{"compound": "W3TiN4", "space_group": "Pm", "method": "GGA-PBEsol", "cell volume per atom [Å³ per atom]": 11.3}